DFT results

Crystal  Space group  Case  Method  Remark  Result
Ga2AlB3N2P4  Cm, #8  -  hybrid DFT (HSE06)  -  computed energy gap 1.03 eV
HfZrGe2O8  I-4m2, #119  biaxially strained by +3% in the (100) plane  DFT (r2SCAN)  -  lattice parameter c 6.455 angstrom; crystal density 6.166 g cm⁻³; mean distance to the closest neighbouring atom 1.819 angstrom; shortest Zr–neighbor distance in the first coordination shell 2.099 angstrom; largest Zr–ligand distance in the first coordination shell 2.407 angstrom; lattice strain perpendicular to the (100) planes -1.767 %
BaPt3  R-3m, #166  ε_[11-20] = -1.5%, uniaxial  hybrid DFT (HSE06)  -  computed energy gap 0.00 eV
Ga3As2Sb  P3m1, #156  -  DFT (r2SCAN)  -  atomic volume 24.8 Å^3/atom
Ti4TaRu3Al2  P4mm, #99  -  MACE-MPA-0 (machine-learned potential)  -  bulk modulus B0 154 GPa
Ba3NiO4  R-3c  +2.4% uniaxial strain along [11-20]  rigid-ion Morse (force field)  without LO-TO splitting  top zone-centre optical mode 630 cm-1
Hf3NbC2N2  P4/mmm, #123  -  PET-OMat-S (machine-learned potential)  -  lowest ω_opt(Γ) (< 0 if imaginary) 103.3 cm-1
SrPd2As2  I4/mmm, #139  using the SrCo2As2 cell parameters  DFT (r2SCAN)  -  lowest ω_opt(Γ) (< 0 if imaginary) 67.37 cm-1